Simulation summary

hexagonal-diamond Ge (P63/mmc), +2% uniaxial strain along [11-20] | PET-OMAD-S (machine-learned potential) | total energy per atom referenced to zero strain: 2.589 meV per atom | uniaxial stress (tension positive): 1.781 GPa
MoC (P3m1), +3% biaxial strain in the (0001) plane | PET-OMat-S (machine-learned potential) | total energy per atom referenced to zero strain: 32.50 meV per atom | mean in-plane normal stress in the tension-positive convention: 13.89 GPa
In3GaN4 (C2/m), -1.6% biaxial strain in the (001) plane | GFN1-xTB (tight binding) | total energy per atom referenced to zero strain: 5.430 meV per atom | mean in-plane normal stress in the tension-positive convention: -3.894 GPa
tetragonal ordered Sc0.5Al0.5N (P4/mmm, #123), (100) biaxial strain, ε = -1.2% | SevenNet-l3i5 (machine-learned potential) | total energy per atom referenced to zero strain: 4.370 meV per atom | mean in-plane normal stress in the tension-positive convention: -5.815 GPa